{"formula": "Mg2Ir2Zn", "sg": "Immm", "xc": "DFT-r2SCAN", "ΔH_f [eV atom⁻¹]": -0.32}
{"formula": "ordered Hf0.25Zr0.75C", "sg": "Pm-3m, no. 221", "xc": "DFT-PBEsol", "ΔH_f [eV atom⁻¹]": -0.94}
{"formula": "copper beryllium aluminum oxide CuBe2AlO4", "sg": "P-3m1, no. 164", "xc": "DFT-r2SCAN", "ΔH_f [eV atom⁻¹]": -2.63}
{"formula": "Cs24Sn7As2Te23", "sg": "P1, no. 1", "xc": "HSEsol", "ΔH_f [eV atom⁻¹]": -0.95}
{"formula": "ReZn5Al", "sg": "Immm", "xc": "DFT-r2SCAN", "ΔH_f [eV atom⁻¹]": -0.09}
{"formula": "Mn3O(SeO3)3", "sg": "C2/m, no. 12", "xc": "DFT-r2SCAN", "ΔH_f [eV atom⁻¹]": -1.39}
{"formula": "nickel gallium germanide Ni4Ga2Ge5", "sg": "R-3m, no. 166", "xc": "DFT-r2SCAN", "ΔH_f [eV atom⁻¹]": -0.17}
{"formula": "scandium titanium tantalum sulfide Sc2TiTa2S", "sg": "P4/nmm, no. 129", "xc": "DFT-PBEsol", "ΔH_f [eV atom⁻¹]": -0.57}
{"formula": "BaInGeF", "sg": "P4/nmm, no. 129", "xc": "r2SCAN+rVV10", "ΔH_f [eV atom⁻¹]": -1.87}
{"formula": "MgZnGaS3Cl", "sg": "Pc, no. 7", "xc": "DFT-HSE06", "ΔH_f [eV atom⁻¹]": -1.19}
{"formula": "rubidium yttrium telluride RbY3Te8", "sg": "P2_1/c, no. 14", "xc": "r2SCAN+rVV10", "ΔH_f [eV atom⁻¹]": -1.27}
{"formula": "Co7PtAs16O48", "sg": "C2/m, no. 12", "xc": "r2SCAN+U", "ΔH_f [eV atom⁻¹]": -1.38}
{"formula": "Ca2SiS4", "sg": "P21", "xc": "DFT-r2SCAN", "ΔH_f [eV atom⁻¹]": -1.73}
{"formula": "magnesium cadmium oxide Mg2CdO3", "sg": "P-3m1, no. 164", "xc": "DFT-r2SCAN", "ΔH_f [eV atom⁻¹]": -2.36}
{"formula": "Ba3Mg4Ru2 intermetallic", "sg": "I4/mcm, no. 140", "xc": "r2SCAN+rVV10", "ΔH_f [eV atom⁻¹]": 0.26}
{"formula": "NbPd2", "sg": "Immm", "xc": "DFT-r2SCAN", "ΔH_f [eV atom⁻¹]": -0.44}
{"formula": "Bi2Sc3SbO12", "sg": "P2/c, no. 13", "xc": "r2SCAN+rVV10", "ΔH_f [eV atom⁻¹]": -2.34}
{"formula": "HfPt5Sn2 intermetallic", "sg": "I4/mmm, no. 139", "xc": "DFT-r2SCAN", "ΔH_f [eV atom⁻¹]": -0.70}
{"formula": "Li2GdAlNb20O32", "sg": "P1", "xc": "DFT-r2SCAN", "ΔH_f [eV atom⁻¹]": -2.51}
{"formula": "Ba4Sc2Si2O11", "sg": "R-3m, no. 166", "xc": "DFT-HSE06", "ΔH_f [eV atom⁻¹]": -3.25}
{"formula": "molybdenum iridium boride MoIrB", "sg": "Pnma, no. 62", "xc": "DFT-r2SCAN", "ΔH_f [eV atom⁻¹]": -0.33}
{"formula": "CoPd4Pt2Cu intermetallic", "sg": "P4/mmm, no. 123", "xc": "DFT-r2SCAN", "ΔH_f [eV atom⁻¹]": -0.09}
{"formula": "In4As3S", "sg": "I-42m, no. 121", "xc": "r2SCAN+rVV10", "ΔH_f [eV atom⁻¹]": -0.34}
{"formula": "Sr16Ca7TiGeW7O48", "sg": "P1, no. 1", "xc": "r2SCANh", "ΔH_f [eV atom⁻¹]": -3.01}